KAl2Br7 (010) surface (space group P2_1/c), terminated by 2 Br, with KBr2 beneath, from the bulk band edges by HSE06 → electron affinity 2.4 eV
kesterite-type CZGS (112) surface, terminated by S (out of 4 S), with Cu2ZnGe beneath, from the bulk band edges by r2SCAN → electron affinity 5.5 eV
Ca2VO4 (010) surface (space group Pbam), CaO-terminated, with O beneath, from the bulk band edges by HSE06 → electron affinity 1.2 eV
KCdZn2(BO3)2F (0001) surface (space group P-31c), terminated by a half-occupied layer of KF, with Zn beneath, from the bulk band edges by r2SCAN → electron affinity 1.9 eV
NaAl5Ti2O12 (space group Pbam), (100) surface, ending in O over Ti, Al and 2 O, from the bulk band edges by r2SCAN → electron affinity 5.2 eV
CaZn3F8 (space group Cm), (010) surface, ending in CaZn3F8 over CaZn3F8, from the bulk band edges by HSE06 → electron affinity 2.4 eV
spinel zinc indate (100) surface, terminated by a half-occupied layer of Zn, with In2O4 beneath, from the bulk band edges by HSE06 → electron affinity 4.0 eV
SnTe2S6 (space group C2/m), (100) surface, ending in Te over 2 S, from the bulk band edges by r2SCAN+rVV10 → electron affinity 4.6 eV
rutile GeO2 (space group P42/mnm), (110) surface, ending in O over Ge2O2, from the bulk band edges by r2SCAN → electron affinity 5.9 eV
Ba5Nb4O15 (space group P-3m1), (01-11) surface, ending in BaO2 over O, from the bulk band edges by HSE06 → electron affinity 2.5 eV
Na3MgHP2O8 (001) surface (space group P-1), terminated by a half-occupied layer of NaH, with O beneath, from the bulk band edges by HSE06 → electron affinity 0.0 eV
Ba3P3N7 (001) surface (space group P2/c), Ba-terminated, with PN beneath, from the bulk band edges by r2SCAN → electron affinity 0.3 eV
Zn2SnGeP4 (101) surface (space group I-4), terminated by a half-occupied layer of P, with Zn, P and Ge beneath, from the bulk band edges by r2SCAN → electron affinity 3.7 eV
Hg2CdS3 (100) surface (space group Cmc2_1), HgS-terminated, with CdS beneath, from the bulk band edges by HSE06 → electron affinity 4.6 eV
C (carbon) (space group Fd-3m), (111) face, C-terminated, with C beneath, from the bulk band edges by r2SCAN → electron affinity 2.8 eV; vs measured: electron affinity = -1.3 eV (diamond, (111) face, hydrogen-terminated surface)
LiIO3 (lithium iodate) (space group Pna2_1), (010) face, O-terminated, with O beneath, from the bulk band edges by HSE06 → electron affinity 3.1 eV